| Compound | Symmetry | Method | Reflectance (λ = 450 nm) [%] | Reflectance (λ = 550 nm) [%] | Reflectance (λ = 633 nm) [%] | Reflectance (λ = 650 nm) [%] |
|---|---|---|---|---|---|---|
| AgCu3Se3 | R-3 | r2SCAN meta-GGA | 21 | 16 | 29 | 34 |
| Ti2NbGa | P4/mmm | r2SCAN meta-GGA | 56 | 56 | 53 | 55 |
| La2NiPtN | P4/mmm | r2SCAN meta-GGA | 41 | 46 | 49 | 50 |
| Hf2Ni3AgAl2 | P3m1 | r2SCAN meta-GGA | 48 | 45 | 41 | 40 |
| NaCl-type plutonium monoantimonide | - | r²SCAN+rVV10 | 33 | 38 | 40 | 40 |
| Ni5Ge | Cmmm | r2SCAN meta-GGA | 62 | 65 | 66 | 66 |
| HfMo4 | C2/m | r2SCAN meta-GGA | 59 | 60 | 61 | 62 |
| Sr3Mg3In8 | Immm | r2SCAN meta-GGA | 67 | 66 | 63 | 62 |
| SrCu8P4 | I4/m | r2SCAN meta-GGA | 42 | 41 | 38 | 38 |
| Ca4Mg3Zn2 | C2/m | r2SCAN meta-GGA | 67 | 74 | 75 | 75 |
| Cu4Zn3 | R-3 | r2SCAN meta-GGA | 21 | 91 | 95 | 95 |
| LaPt3Al2 | Cmcm | r2SCAN meta-GGA | 50 | 50 | 55 | 56 |